Simulation summary

compound & space group & system & theory & remark & result \\
\hline
gas-phase reaction AlMe2F → AlMe2 + F & - & - & a collision-limit estimate on ωB97M(2)//PBE0-D3(BJ) & not checked against measurements & upper-limit estimate of log10(k_∞ / s⁻¹) at T = 200 °C -57.3; upper-limit estimate of log10(k_∞ / s⁻¹) at T = 300 °C -44.4; upper-limit estimate of log10(k_∞ / s⁻¹) at T = 400 °C -35.3 \\
the reaction Ni(acac)* + H* → Ni* + Hacac* on Al/Ni-terminated NiAl(110) & - & Hacac: acetylacetone (enol), acac: acetylacetonate & rev-vdW-DF2 & this method puts whole depositions too far uphill & reaction energy relative to isolated adsorbed species, without coadsorbate interactions 1.06 eV \\
gas-phase dissociative electron attachment e⁻ + guan → (CH3)2NCNCH(CH3)2⁻ + NiPr & - & parent molecule: the neutral radical of the N,N'-diisopropyl-2-dimethylamidoguanidinato ligand & ωB97M-V//ωB97X-D3(BJ) & not checked against measurements & thermochemical threshold E_th(0 K) 2.30 eV \\
solid phase of Ru3(CO)10(NO)2 & - & molecular crystal, SG P21/c, 4 f.u./primitive cell & rev-vdW-DF2 & the crystal wasn't fully relaxed & calculated density 2.515 g/cm³; lattice parameter along the unique axis 25.975 Å \\
aluminium nitride & P63mc & ordered alloy formed by replacing 1 out of every 8 Al atoms with Sn, wurtzite, charge-neutral Al7SnN8 supercell, space group P3m1, (10-10)[-12-10] shear, other stress components relaxed & r²SCAN & run without spin, though a magnetic state lies lower at the highest stress & Al-N bond length (most elongated bond of this type) under a shear strain of 0% 1.934 Å; Al-N bond length (most elongated bond of this type) under a shear strain of 1.4% 1.942 Å; Al-N bond length (most elongated bond of this type) under a shear strain of 2.4% 1.945 Å; Al-N bond length (most elongated bond of this type) under a shear strain of 3.5% 1.949 Å; Al-N bond length (most elongated bond of this type) under a shear strain of 7% 1.961 Å; Al-N bond length (most elongated bond of this type) under a shear strain of 10.5% 1.975 Å \\
monoclinic zirconium(IV) oxide & - & oxygen divacancy (v_O–v_O), charge +1, spin 1/2, on the O site with 4 Zr at a mean 2.21 Å and the O site with 3 Zr at a mean 2.09 Å, about C1 symmetry, nucleus: Zr with 6 O at 2.03 to 2.26 Å, with the most spin & r2SCAN on HSE06 geometries & not checked against measurements & C_Q(⁹¹Zr) -55.4 MHz \\
the transition state of the gas-phase silylation NbCl5 + SiHCl3 → Nb(SiCl3)Cl4 + HCl & - & singlet path & ωB97X-D3(BJ) & - & r(H–Cl) for the bond being formed 1.48 Å; Mayer bond order (MBO) of the H–Cl bond being formed 0.49 \\
TMS-functionalized α-cristobalite SiO2(101) with 2.4 O-TMS and 2.4 OH per nm² & - & surface Si atom (bonded to O and 2 C, and to O of the adsorbate; 1.3 Å below the adsorbate-free surface's top heavy atom) beside reacted H2O2 (split into CH4O (with CH3 from the slab, with no bond to the surface) and OH (on Si)), coverage = 0.61/nm2 & HSE06 ΔSCF on r2SCAN+rVV10 geometries & its lab check passed, but had no case like this; one of several forms of this termination; other products may be lower & Si 2p3/2 core ionization energy (relative to the vacuum level of the surface with no adsorbate, calibrated using one experimental peak) 105.93 eV; E_B(Si 2p3/2) − E_B(substrate Si 2p3/2) -1.93 eV \\
germanium (100) surface, 2×1 dimer reconstruction, with one hydrogen atom on each dimer atom & - & reaction Ge-H* + SiH3Cl → Ge-SiH3* + HCl, surface cell area 1.28 nm², p = 10 Pa & transition-state theory on r2SCAN+rVV10 & this method missed its lab check on sticking probabilities; with estimated vibrations & log₁₀ of the Arrhenius prefactor for the surface reaction starting from the adsorbed state, in s⁻¹, at 250 °C 12.9; log10(k/s⁻¹) from the adsorbed state at 250 °C -3.0 \\
fully H-covered Si(110) (one terminal H per top Si) & - & O atom (in C2H5O2; bonded to H and C) of reacted acetic acid (turned into C2H5O2 (with H from the slab, on Si)), coverage = 0.80/nm2 & PBEsol ΔSCF on r2SCAN+rVV10 geometries & not checked against measurements; other products may be lower & O 1s CLS vs. gaseous AcOH (O site bonded to H and C) -2.55 eV \\
CH2CHCH adspecies on the Al termination of RuAl(100) & - & - & rev-vdW-DF2 & this method missed its lab check & formation energy referenced to gas-phase CH4 and H2 2.93 eV \\
polar o-ZrO2 co-doped with cation-site Ta (12.5%) and anion-site N (6.25%) & - & no applied stress, one SQS realization with cell contents Zr28Ta4O60N4 & DFT-LDA & - & tr(ε^S)/3 (static, relative) 25.7; ε_11^S (static, a = long axis) 22.3; ε_b at fixed strain (static) 27.4; static dielectric constant along the polar c axis at fixed strain 27.4 \\
a-In–Ga–Zn–O with cation ratio In:Ga:Zn = 3:1:1 & - & O atom (bonded to 1 In, 1 Ga and 2 Zn; to 2 In, 1 Ga and 1 Zn without the defect; 2.19 Å from the defect) at an O vacancy (charge 0; the missing O was bonded to 2 In and 1 Zn; nearest metals In at 1.7 Å, Zn at 1.8 Å, In at 1.9 Å, In at 3.3 Å and Zn at 3.3 Å) & r²SCAN & such values missed their lab check; a learned potential made the glass; it may ionize in a larger cell; includes a lasting rearrangement of the glass & NQCC C_Q for ¹⁷O 2.21 MHz; asymmetry parameter of the nuclear quadrupole interaction 0.69 \\
*SiH2N(CH3)2 → *N(CH3)2 + *SiH2 on the Si-terminated (112) facet of tetragonal-phase WSi2 & - & - & rev-vdW-DF2 & not checked against measurements & reaction energy relative to isolated adsorbed species, without coadsorbate interactions 0.10 eV \\
F-loss channel forming MoCl5⁻ in DEA to gaseous MoFCl5 & - & - & B2GP-PLYP-D3(BJ)//ωB97X-D3(BJ) & not checked against measurements & thermochemical threshold E_th(0 K) -0.99 eV \\
reaction chain-C6* → 2 CCC* on Co/Si-terminated CoSi(100) & - & chain-C6: a chain of bare carbon atoms & harmonic transition-state theory on optB88-vdW//rev-vdW-DF2 & the same calculation in rev-vdW-DF2 missed its lab check on barriers; the barrier may be far too high, as the path may not begin at the reactant's lowest pose & base-10 logarithm of the forward reaction rate constant in s⁻¹ at 200 °C -7.3; base-10 logarithm of the forward reaction rate constant in s⁻¹ at 300 °C -3.9; base-10 logarithm of the forward reaction rate constant in s⁻¹ at 400 °C -1.5; log₁₀(k_−1/s⁻¹), reverse step, per site with θ = 1 for each reacting adsorbate, T = 300 °C 1.0 \\
clean Cu(111) & - & reaction Zr(NMe2)4 → Zr(NMe2)3* + NMe2* (Zr(NMe2)4 = tetrakis(dimethylamido)zirconium) at a full inhibitor layer of acetylacetone (enol) (bound by Hacac → C5H7O2* + ½ H2; 2.7 per nm²), less one molecule per cell,, surface cell area 1.48 nm², p = 10 Pa & transition-state theory on optB88-vdW//r2SCAN+rVV10 & not checked against measurements; the inhibitors move aside, over an unknown barrier; the product can fall back, so it assumes a further step that takes 1 s; with estimated vibrations & log10 of the site-normalized net reaction rate in s⁻¹ at 150 °C, with competing channels neglected -10.3; log10 of the site-normalized net reaction rate in s⁻¹ at 250 °C, with competing channels neglected -11.7; log10 of the site-normalized net reaction rate in s⁻¹ at 350 °C, with competing channels neglected -12.6 \\
a-In–Ga–Zn–O with cation ratio In:Ga:Zn = 1:1:2 & - & Zn atom (bonded to 4 O at 1.95 to 2.00 Å), pristine, quenched model 6 & LAK on r2SCAN geometries & such values missed their lab check; a learned potential made the glass & ⁶⁷Zn quadrupole coupling constant (C_Q) -6.0 MHz \\
OH-terminated amorphous TiO2 (4.1 OH nm⁻²) & - & reaction O-[C6H11]* + MoO2Cl2 → O-MoOCl2(O[C6H11])* at a full inhibitor layer of 3-hexyne (bound by hexyne + H* → C6H11*; 2.7 per nm²), surface cell area 1.46 nm² & r2SCAN+rVV10 & an unconfirmed saddle; one patch of a glass that a learned potential made & Bader charge of the reacting C atom at the transition state 0.86 e; Bader charge of the reacting Mo atom at the transition state 2.31 e \\
HCOOH adsorbed on the (0001) face of ruthenium with an existing adlayer of 1.3 EtCp/nm² & - & supercell area of 1.59 nm² & rev-vdW-DF2 & - & nearest-neighbour O_ads–Ru_surf distance 2.20 Å; longest O-C bond length in the adsorbate 1.31 Å; C–H bond length in the adsorbate 1.10 Å; O–H bond length in the adsorbate 1.04 Å \\
gaseous Cu(CO)⁺ & - & singlet, cation of: carbonylcopper & ωB97X-D3(BJ) & - & zero-point energy 0.202 eV \\
amorphous In-Zn-O with In:Zn = 1:3 & - & In atom (bonded to 6 O; 3.39 Å from the defect) at an O vacancy holding two H (charge 0; as two H on metals; the missing O was bonded to 1 In and 3 Zn; nearest metals Zn at 2.1 Å, Zn at 2.1 Å, Zn at 2.3 Å, In at 2.3 Å and Zn at 3.2 Å) & HSE06 on r2SCAN geometries & such values missed their lab check, which had only other elements; a learned potential made the glass & ¹¹⁵In NQCC (C_Q) 120 MHz \\
gas-phase dissociation SnMe(NMe2) → SnMe + NMe2 & - & - & r2SCAN-D4//ωB97X-D3(BJ) & not checked against measurements & bond dissociation energy at 0 K 2.57 eV \\
nickel at the coincidence interface of copper (111) with silicon-terminated 3C-SiC(111) & - & substitutional at the most loosely packed Cu site, 0.72 nm² per solute, 13:9 supercell matching, rotation 13.9°, in-plane strain in SiC of -1.4% and -1.4% & r²SCAN & not checked against measurements; an idealized interface, with no sites tried inside the SiC & segregation energy relative to a substitutional site in bulk Cu (negative = favorable segregation) -0.06 eV \\